compound & system & functional & remark & result \\
\hline
Ti-site Cl at the (131) twin boundary in the C54 phase of TiSi$_{2}$ & on the Ti site 0.7 Å from the boundary plane, 1 solute atom per 0.73 nm², a < b < c setting & r²SCAN & not checked against measurements; the solute relaxes over 1 Å off that site & segregation energy from a substitutional site in bulk TiSi2 (negative if bound) -1.24 eV \\
Sb incorporated on the Si sublattice where C54-type TiSi$_{2}$(001) coherently joins O-terminated low-quartz SiO$_{2}$(0001) & interfacial area of 0.59 nm² per solute, 1:1 surface-cell matching, rotated 0.1°, strains of -2.9% and -3.4% applied to SiO$_{2}$, a the shortest and c the longest lattice axis & RPBE & not checked against measurements; an idealized interface, with no sites tried inside the SiO2 & segregation energy from a substitutional site in bulk TiSi2 (negative if bound) (most stable site) -0.97 eV \\
C substituting for Si at the coincidence interface of C54 TiSi2(001) with Si-terminated 3C-SiC(111) & substituting for Si 0.7 Å from the interface plane, one solute atom per 0.59 nm², matched at 3:7 surface cells, rotated by 10.7°, SiC strained by 1.6% and 1%, with a the shortest axis and c the longest & r²SCAN & not checked against measurements; an idealized interface, with no sites tried inside the SiC; the solute relaxes over 1 Å off that site & segregation energy from a substitutional site in bulk TiSi2 (negative if bound) -1.48 eV \\
Cl substituting for Si at the coincidence interface of C54 TiSi2(001) with Ru(0001) & one solute atom every 0.79 nm², ruthenium strained 2% and 1.4% to fit a 1:3 ratio of surface cells at 29.9° rotation, in the setting with a shortest and c longest & RPBE & not checked against measurements; an idealized interface, with no sites tried inside the Ru & segregation energy from a substitutional site in bulk TiSi2 (negative if bound) (most stable site) -0.28 eV \\
Cl substituting for Si at the metastable form of the coincidence interface of C54 TiSi2(001) with N-terminated wurtzite AlN(000-1) & one solute atom per 0.79 nm², matched at 4:9 surface cells, rotated by 0.1°, AlN strained by 2.5% and 1.9%, with a the shortest axis and c the longest & RPBE & not checked against measurements; an idealized interface, with no sites tried inside the AlN; the clean interface may be only metastable; the solute relaxes over 1 Å off that site & segregation energy from a substitutional site in bulk TiSi2 (negative if bound) (most stable site) -1.96 eV \\
S substituting for Ti at the coincidence interface of C54 TiSi2(001) with Ta-terminated WC-type TaN(0001) & substituting on the most open Ti site, one solute atom per 1.38 nm², matched at 7:19 surface cells, rotated by 4.2°, TaN strained by -1.2% and -1.8%, with a the shortest axis and c the longest & r²SCAN & not checked against measurements; an idealized interface, with no sites tried inside the TaN; the host has moments that may be an artifact & segregation energy from a substitutional site in bulk TiSi2 (negative if bound) -2.90 eV \\
Al substituting for Ti at the coincidence interface of C54 TiSi2(001) with two sheets of graphene & one solute atom per 0.59 nm², matched at 1:4 surface cells, rotated by 0.1°, graphene strained by -2.8% and -3.4%, with a the shortest axis and c the longest & r2SCAN+rVV10 & not checked against measurements; an idealized interface, with no sites tried inside the graphene; the solute relaxes over 1 Å off that site & segregation energy from a substitutional site in bulk TiSi2 (negative if bound) (most stable site) -1.66 eV \\
Cl substituting for Ti at the metastable form of the coincidence interface of C54 TiSi2(001) with N-terminated TiN(111) & interfacial area of 1.38 nm² per solute, 7:19 surface-cell matching, rotated 4.2°, strains of -3.1% and -3.6% applied to TiN, a the shortest and c the longest lattice axis & RPBE & not checked against measurements; an idealized interface, with no sites tried inside the TiN; the clean interface may be only metastable; the solute relaxes over 1 Å off that site & segregation energy from a substitutional site in bulk TiSi2 (negative if bound) (most stable site) -2.56 eV \\
Ti substituting for Si at the coincidence interface of C54 TiSi2(001) with bcc Ta(110) & one antisite atom per 1.18 nm², matched at 6:15 surface cells, rotated by 10.7°, Ta strained by 1.6% and 0.2%, with a the shortest axis and c the longest & r²SCAN & not checked against measurements; an idealized interface, with no sites tried inside the Ta & segregation energy from a substitutional site in bulk TiSi2 (negative if bound) (most stable site) -2.01 eV \\